DFT results

| Formula | Symmetry | Method | Result | lab value |
|---|---|---|---|---|
| NH4InBr2 | Pmm2, no. 25 | r2SCAN+rVV10 | density 3.84 g/cm³; cohesive energy 3.09 eV/atom | - |
| NbPbBa2O6 | Fm-3m, no. 225 | DFT-r2SCAN | density 7.12 g/cm³; cohesive energy 5.64 eV/atom; states at Fermi level 0.197 per eV per atom | - |
| MgAs2O6 | P-31m, no. 162 | DFT-r2SCAN | density 5.00 g/cm³; energy above competing phases -49 meV/atom; cohesive energy 4.49 eV/atom | - |
| KAl(SO4)2 (potassium aluminum sulfate) | R-3, no. 148 | DFT-r2SCAN | density 2.81 g/cm³; energy above competing phases -31 meV/atom; cohesive energy 4.81 eV/atom | KAl(SO4)2 (P321): density = 2.75 g/cm³ |
| MoSe2O7 | C2, no. 5 | r2SCAN+rVV10 | density 4.09 g/cm³; cohesive energy 4.36 eV/atom | - |
| AlGaCdTe4 | I-4, no. 82 | r2SCAN+rVV10 | density 5.32 g/cm³; energy above competing phases 0 meV/atom; cohesive energy 3.09 eV/atom | - |
| Sn3Sr | Pm-3m, no. 221 | DFT-r2SCAN | density 6.48 g/cm³; cohesive energy 3.27 eV/atom; states at Fermi level 0.209 per eV per atom | - |
| PdRuY2 | Fm-3m, no. 225 | DFT-r2SCAN | density 7.86 g/cm³; energy above competing phases 42 meV/atom; cohesive energy 5.28 eV/atom; states at Fermi level 0.40 per eV per atom | - |
| Rh3ScGe2 | P6/mmm, no. 191 | DFT-r2SCAN | density 8.51 g/cm³; cohesive energy 5.38 eV/atom; states at Fermi level 0.239 per eV per atom | - |
| CsSbO2 | C2/c, no. 15 | DFT-r2SCAN | density 4.94 g/cm³; energy above competing phases -37 meV/atom; cohesive energy 3.86 eV/atom | - |
| SnTi2O5 | Pmmn, no. 59 | DFT-r2SCAN | density 4.76 g/cm³; energy above competing phases 127 meV/atom; cohesive energy 6.07 eV/atom | - |
| Cd4KAs3 | R-3m, no. 166 | r2SCAN+rVV10 | density 5.73 g/cm³; energy above competing phases -27 meV/atom; cohesive energy 2.26 eV/atom | - |
| CaSi2 (calcium disilicide) | Cmmm, no. 65 | DFT-r2SCAN | density 2.57 g/cm³; energy above competing phases 85 meV/atom; cohesive energy 4.15 eV/atom; states at Fermi level 0.36 per eV per atom | CaSi2 (R-3m): density = 2.5 g/cm³ (298 K) |
| CsCdAsO4 | Cc | DFT-r2SCAN | density 4.64 g/cm³; energy above competing phases 22 meV/atom; cohesive energy 3.90 eV/atom | - |
| AlTeI | P63mc, no. 186 | r2SCAN+rVV10 | density 4.43 g/cm³; energy above competing phases 7 meV/atom; cohesive energy 3.21 eV/atom | - |
| NaPbAs | P63mc | DFT-r2SCAN | density 5.55 g/cm³; energy above competing phases 34 meV/atom; cohesive energy 2.61 eV/atom | - |
| Ni3LaNaAs3O | P4/nmm, no. 129 | DFT-r2SCAN | density 6.37 g/cm³; energy above competing phases 2 meV/atom; cohesive energy 4.51 eV/atom; states at Fermi level 0.50 per eV per atom | - |
| K2BaPb | Pmmn | DFT-r2SCAN | density 3.84 g/cm³; energy above competing phases 70 meV/atom; cohesive energy 1.96 eV/atom; states at Fermi level 0.06 per eV per atom | - |
| VTiB4 | P6/mmm, no. 191 | DFT-r2SCAN | density 4.84 g/cm³; energy above competing phases 4 meV/atom; cohesive energy 6.63 eV/atom; states at Fermi level 0.31 per eV per atom | - |
| ZnSc2Se4 | Fd-3m | DFT-r2SCAN | density 4.70 g/cm³; energy above competing phases 14 meV/atom; cohesive energy 4.44 eV/atom | - |
| ZnMo3Ti4 | P4/mmm, no. 123 | DFT-r2SCAN | density 7.20 g/cm³; cohesive energy 4.74 eV/atom; states at Fermi level 1.326 per eV per atom | - |
| TiZr11O24 | P1, no. 1 | DFT-r2SCAN | density 5.84 g/cm³; energy above competing phases 27 meV/atom; cohesive energy 7.44 eV/atom | - |
| Ir3Ca2P | R-3m, no. 166 | DFT-r2SCAN | density 11.29 g/cm³; energy above competing phases 163 meV/atom; cohesive energy 5.50 eV/atom; states at Fermi level 0.42 per eV per atom | - |
| ThPbSe | I4/mmm, no. 139 | DFT-r2SCAN | density 10.37 g/cm³; energy above competing phases -26 meV/atom; cohesive energy 5.03 eV/atom; states at Fermi level 0.28 per eV per atom | - |
| Na2H(OH) | Pmmn | r2SCAN+rVV10 | density 1.83 g/cm³; energy above competing phases 43 meV/atom; cohesive energy 2.92 eV/atom | - |
| MgCu2-type V2Zr | - | DFT-r2SCAN | density 6.28 g/cm³; energy above competing phases 63 meV/atom; cohesive energy 4.95 eV/atom; states at Fermi level 1.42 per eV per atom | density = 6.4 g/cm³ |
| CoYC2 | Amm2, no. 38 | DFT-r2SCAN | density 5.98 g/cm³; energy above competing phases 5 meV/atom; cohesive energy 6.40 eV/atom; states at Fermi level 0.35 per eV per atom | - |
| AgAuAl2Se4 | I-4 | DFT-r2SCAN | density 5.74 g/cm³; energy above competing phases 60 meV/atom; cohesive energy 3.60 eV/atom | - |
| TiN (titanium nitride) | - | r2SCAN+rVV10 | density 5.45 g/cm³; cohesive energy 6.88 eV/atom; states at Fermi level 0.40 per eV per atom | density = 5.43 g/cm³ (theoretical (fully dense) value), cohesive energy = 6.62 eV per atom (NaCl type) |
| InAuLiNa | F-43m, no. 216 | DFT-r2SCAN | density 7.38 g/cm³; energy above competing phases 54 meV/atom; cohesive energy 2.49 eV/atom; states at Fermi level 0.34 per eV per atom | - |
| RbAsSe2 | P21/c, no. 14 | r2SCAN+rVV10 | density 3.89 g/cm³; cohesive energy 3.01 eV/atom | - |
| CuOsKP2 | I-4m2, no. 119 | DFT-r2SCAN | density 5.88 g/cm³; cohesive energy 4.28 eV/atom; states at Fermi level 0.53 per eV per atom | - |